{"compound": "KRbSn2O3", "space_group": "R-3m, No. 166", "method": "rSCAN", "orientationally averaged effective hole mass (harmonic average) [mₑ]": 0.230}
{"compound": "Co3Pd2Si5", "space_group": "P4/mmm, No. 123", "method": "DFT-PBEsol", "remark": "without LO-TO splitting", "maximum zone-center phonon frequency (no LO-TO splitting) [cm-1]": 392}